| crystal | symmetry | case | theory | remark | result |
|---|---|---|---|---|---|
| In₉Ni₄Y₁₁ | Cmmm | r2SCAN-relaxed structure, c < a < b | DFT-r2SCAN | - | ⟨v_F⟩ 3.90 ×10⁵ m/s |
| gaseous SnMe(NMe2)3 | - | name: tris(dimethylamido)(methyl)tin | ωB97M-V//ωB97X-D3(BJ) | - | fraction of the relaxed anion's excess-electron orbital outside the occupied free-atom shells 5 %; RMS radius of the excess-electron orbital in the relaxed anion 2.2 angstrom |
| the second transition state in the aqueous cleavage of the Si-Ge bond of SiH2(OH)-GeH3 (a cluster model of SiGe) by water | - | 3 further explicit waters, in pure water, associative path; at this point: Si-Ge breaks | B3LYP-D4/C-PCM | - | Si-Ge bond distance (bond to the leaving group) 2.878 angstrom; absolute value of the imaginary frequency 52 1/cm |
| amorphous multicomponent oxide with In, Ga and Zn cations in a mole ratio of 4:2:3 | - | O atom (bonded to 1 Ga and 2 Zn; 3.77 Å from the defect) at interstitial H (charge +1; as a hydroxyl; nearest metals Zn at 2.2 Å, Zn at 2.6 Å, In at 2.6 Å, In at 2.7 Å and In at 2.8 Å) | LAK on r2SCAN geometries | such values missed their lab check; a learned potential made the glass | electric quadrupole coupling constant C_Q of the O-17 nucleus 3.23 MHz |
| Al₃Sc | Pm3̄m | - | DFT-r2SCAN | not checked against measurements | Schottky disorder energy per formula unit, well-separated vacancies 5.07 eV; formation energy of a well-separated antisite pair 3.59 eV; E_f(V_Al + Al_i) at infinite separation 4.36 eV; E_f(V_Sc + Sc_i) at infinite separation 5.77 eV |
| second intermediate in the aqueous cleavage of the Ge-F bond of [GeF4-F]⁻ by water | - | 3 further explicit waters, in pure water, associative path; at this point: adduct | ωB97M-V/SMD//B3LYP-D4 | - | Wiberg bond index of the Ge–F bond to the leaving group 0.47; intrinsic atomic orbital partial charge on the central germanium atom 1.86 e; leaving-fluorine IAO charge -0.61 e; bond order (Wiberg) of the new Ge–O linkage 0.56 |
| HfO2 | Pca21 | vacancy of O next to a vacancy of O, in its lowest form at each charge | DD-r2SCAN | not checked against measurements | relaxation volume ΔV_rel of the 0 charge state -4.0 Å3; slope of the defect formation energy versus biaxial strain in the (001) plane (tensile positive) for charge state 0 20 meV/%; formation energy change per unit tensile strain under [100] uniaxial stress, defect charge 0 6 meV/% |
| clean Ru(0001) surface | - | C atom (bonded to H and 2 C, and to 2 Ru of the surface) of intact adsorbed (benzene)(1,3-cyclohexadiene)ruthenium, surface concentration Γ = 0.99 nm⁻² | r2SCAN+rVV10 | partly dissociated, with a bond stretched by over 18%; at best metastable, as a reacted form is lower | C–H bond length 1.15 angstrom; internuclear distance of the carbon-carbon bond 1.46 angstrom; min. C-Ru bond length (to surface) 2.30 angstrom; max. C-Ru bond length (adsorbate-substrate) 2.33 angstrom; z − z(top heavy atom of the adsorbate-free surface) 1.8 angstrom |
| aqueous SiH(SiH3)2-SiH3 | - | before any attack on the bond shown by the dash | B3LYP-D4/C-PCM | - | d(Si–Si) for the bond to the leaving group 2.346 angstrom |
| NH₃-assisted Si-O hydrolysis step in aqueous etching of SiO₂ (modeled by the Si(OSiH₃)₂F-OSiH₃ cluster) | - | 3 extra explicit H2O, [etchant] = 1 M, associative pathway | r2SCAN-D4/SMD//B3LYP-D4 | this method missed its lab check; in ωB97M-V/SMD it lies below a neighboring minimum, so is no barrier from that side | G(TS2, 2 H transfers) − G(separated reactants) at 25 °C 37.5 kJ/mol; TS3 free energy vs. free reactants (H transfer with Si-O bond rupture, 25 °C) 45.9 kJ/mol |
| low-density amorphous InGaZnO₄ (5.53 g/cm³) | - | O atom (bonded to 2 Ga and 1 Zn; 1.92 Å from the defect) at interstitial H (charge +1; as a hydroxyl; nearest metals Ga at 2.4 Å, In at 2.7 Å, Ga at 2.8 Å, Zn at 2.9 Å and Ga at 2.9 Å) | HSE06 on r2SCAN geometries | such values missed their lab check; a learned potential made the glass; the sign means little, as η is near 1 | electric quadrupole coupling constant C_Q of the O-17 nucleus -4.03 MHz |
| gaseous SeMe(iPr)⁺ | - | doublet, cation of: isopropyl(methyl)selenium | ωB97X-D3(BJ) | - | Se Hirshfeld charge 0.52 e; Hirshfeld charge of the methyl ligand 0.20 e; total Hirshfeld charge of the CH(CH₃)₂ moiety 0.28 e; net Hirshfeld spin population at the Se site 0.85; integrated Hirshfeld spin density on the methyl group 0.08; Hirshfeld spin population on the isopropyl ligand 0.07 |
| fluorinated bixbyite In₂O₃(111) (3.4 bridging F/nm²) after adsorption of 2.3 HF/nm² | - | reaction HF(g) → HF(surface, split or whole), surface unit cell of 1.78 nm² | rev-vdW-DF2//r2SCAN+rVV10 | not checked against measurements; a rebuilt layer, which a real surface needn't reach | average ΔE of reaction over the coverage range from zero to the present coverage -1.07 eV; average reaction energy from 1.1 per nm² to this coverage -1.15 eV |
| the gas-phase dissociative ionization e⁻ + Ir(C5Me5)(C2H4)2 → Ir(C2H4)2⁺ + C5Me5 + 2 e⁻ | - | - | B2GP-PLYP-D3(BJ)//ωB97X-D3(BJ) | not checked against measurements; a ground state's spin is unsure | thermodynamic threshold energy at 0 K 11.72 eV |
| Al(CH2CHCH2)Cl2 adsorbed on Al/Rh-terminated RhAl(110) | - | - | detailed balance with unit sticking on RPBE//rev-vdW-DF2 | the same calculation in rev-vdW-DF2 missed its lab check on binding energies | log₁₀ of the desorption rate coefficient in s⁻¹ at 200 °C 8.1; log₁₀ of the desorption rate coefficient in s⁻¹ at 300 °C 10.0; log₁₀ of the desorption rate coefficient in s⁻¹ at 400 °C 11.3 |
| AlN | P6₃mc | Sn substituting for Al at the I2 intrinsic stacking fault on (0001), net charge +1 e | DFT-r2SCAN | - | Bader charge of Sn at the site nearest the fault plane 2.00 e; shortest interatomic distance from Sn at the site adjacent to the fault plane (closest site) 2.036 angstrom; tin Bader net charge away from the fault (bulk-like site) 2.06 e; nearest-neighbor distance of Sn far from the fault 2.029 angstrom |
| F-covered diamond(100) at 2.0 F atoms/nm², starting from the clean (2×1) symmetric-dimer surface | - | surface unit cell of 1.01 nm² | r2SCAN+rVV10 | r2SCAN+rVV10's magnetism here may be an artefact | no. of broken back bonds (whole cell) 0.0 |
| CH_Te defect in free-standing single-layer 2H-MoTe₂ | - | - | DFT-HSE06 | not checked against measurements | formation energy when neutral (from graphite, H2 gas and solid Te) 2.09 eV |
| amorphous TiO₂ with 4.1 OH per 100 Å² of surface | - | tetrakis(dimethylamido)titanium adsorbed on a full inhibitor layer of (dimethylamino)trimethylsilane (bound by SiMe3(NMe2) + H* → SiC3H9* + C2H7N; 3.4 per nm²), 1.46 nm² surface unit cell | transition-state theory on r2SCAN+rVV10 | not checked against measurements; one patch of a glass that a learned potential made; with estimated vibrations | 150 °C rate constant for desorption as the intact molecule, as log10(k/s⁻¹) 12.7 |
| one aluminum atom on an unsupported 1H-MoSe₂ monolayer with a pair of selenium vacancies stacked directly above one another in the two faces | - | as-landed position, N_sheet = 79 with PBC | r2SCAN+rVV10 | - | E_HOMO vs. vacuum level on the side with the atom -5.07 eV; lowest unoccupied molecular orbital (LUMO) energy with respect to the vacuum on the atom's side of the sheet -4.52 eV |
| beta-N₄Si₃ | P6₃/m | (Ti_Si–Vac_N) defect complex, charge -2, spin 1/2, on the N site with 3 Si at a mean 1.74 Å, about Cs symmetry, nucleus: Si with 3 N at 1.78 to 1.81 Å, 2.57 Å from the atom with the most spin, mean of 2 alike | PBEsol on HSE06 geometries | the isotropic part lacks core polarization | isotropic hyperfine constant a(²⁹Si) 56.4 MHz; silicon-29 dipolar hyperfine coupling constant (A∥ − A_iso)/2 -2.73 MHz |
| amorphous In-Ga oxide (In:Ga = 1:1) | - | O atom (of a hydroxyl; neighbours In at 2.07 Å (which has 4 O), In at 2.18 Å (5 O); H at 0.981 Å; 0.98 Å from the defect) at interstitial H (charge +1; as a hydroxyl; nearest metals In at 2.6 Å, In at 2.7 Å, Ga at 2.8 Å, In at 2.8 Å and Ga at 2.9 Å), 1 eV broadening, energy scale calibrated to ZnO's measured peak | r2SCAN with half a core hole | not checked against measurements; a learned potential made the glass | maximum cross-section σ_max of the 1st of 2 O K-edge absorption peaks 0.62 Mb; peak absorption cross section at the oxygen K edge (2nd peak out of 2) 1.55 Mb |
| two-atom system of uncharged Ca and Rh in free space | - | lowest state found, E(AB) − E(A) − E(B) | scalar-relativistic LDA | not checked against measurements | pair interaction energy at an interatomic distance of 1.2 Å 37.03 eV; pair interaction energy at an interatomic distance of 1.3 Å 20.58 eV; pair interaction energy at an interatomic distance of 1.4 Å 10.18 eV; pair interaction energy at an interatomic distance of 1.5 Å 3.752 eV; pair interaction energy at an interatomic distance of 1.6 Å -0.071 eV; pair interaction energy at an interatomic distance of 1.8 Å -3.350 eV |
| the gas-phase dissociative ionization e⁻ + CCl3Br → CCl2Br + Cl⁺ + 2 e⁻ | - | - | CCSD(T)//ωB97X-D3(BJ) | - | thermodynamic threshold energy at 0 K 15.80 eV |